- Ga10NiNd3 (Pmmm, #47): r²SCAN volume 19.6 Å³/atom
- MnMg$_{3}$O$_{4}$ (Cmmm, #65), temperature: 300: Boltzmann equation in r2SCAN+U mean width of the phonons, as a share of their frequency, at 300 K by the Boltzmann equation in r2SCAN+U 1.37 %, share of the lattice thermal conductivity that is tunnelling between modes at 300 K by the Boltzmann equation in r2SCAN+U 2.93 %